Computed values

HSE06 (partly with r²SCAN force constants) + T-matrix and Boltzmann transport gives a tungsten dopant on a germanium site (W_Ge) in rutile germanium(IV) oxide (P4_2/mnm, tetragonal) (+2 charge state, 1 × 10²⁰ defects per cm³, excluding phonon scattering by free carriers) (remark: the same calculation in r2SCAN missed its lab check on dopants that give free carriers; the defect's scattering is probably a little low) a lattice thermal conductivity perpendicular to the c axis at 300 K of 29.3 W/m·K and a lattice contribution to the thermal conductivity in the c direction at 300 K of 48.0 W/m·K.
LC-ωPBE-D3(BJ)/SMD//B3LYP-D4 gives Si–Si bond cleavage in the silicon cluster model SiH3-SiH3 by OH⁻ in aqueous solution (extra explicit waters: 6, etchant: 1 M, mechanism: associative) (remark: this method missed its lab check) a Gibbs free energy change from the separated reactants to the product complex at 25 °C of -69.2 kJ mol⁻¹.